Calculated properties

1. Hf$_3$Sn electrode on amorphous HfO$_2$: r²SCAN (remark: a learned potential made the glass) workfunction of the detached gate metal 3.63 eV, unrelaxed interfacial separation energy per unit area 3.06 J/m2
2. trigonal Ge$_2$Sb$_2$Te$_5$ (0001) on a tetragonal SrHBr (001) substrate: r2SCAN+rVV10 W$_{sep}$ 0.196 J/m2, closest atomic contact across the interface 3.70 angstrom, interfacial dipole 0.129 eV